First-principles data

formula	symmetry	case	theory	remark	result
KAsS₃	Immm	-	hybrid DFT (HSE06)	-	calculated direct band gap 2.297 eV
In₂SiSTe₂	P3m1	-	hybrid DFT (HSE06)	-	calculated band-gap energy 0.0 eV
IrNiCuAl	P4mm	-	DFT-PBEsol	-	D_calc 11.54 g/cm3; nearest-neighbor distance averaged over all atoms 2.482 Å; a 2.920 Å; avg. NN distance at the Ir site (14 neighbors) 2.715 Å
C₈H₇ClO₂Ru	P-1	-	DFT (r2SCAN)	doubtful	m_h* (harmonic average over directions) 7.775 m_e
RhNi2Cu5	C2/m	-	MACE-MPA-0 (machine-learned potential)	-	VRH shear modulus G 59.75 GPa; E_VRH 158.7 GPa; Poisson's ratio (Hill) 0.328; longitudinal wave velocity of the polycrystalline aggregate 5.018 km/s; polycrystalline transverse sound velocity 2.539 km/s; elastic Debye temperature θ_D 369.6 K
In₂Al₂As₃Sb	R3m	on the lattice of In2Al2P3Sb	DFT (r2SCAN)	-	calculated band-gap energy 0.2 eV
V7Ge	Pm-3	-	MS-PBEl	-	calculated band-gap energy 0.0 eV
cubic double perovskite strontium aluminum niobate	-	+1.2% uniaxial strain along [111]	hybrid DFT (HSE06)	-	average volume per atom 12 Å^3/atom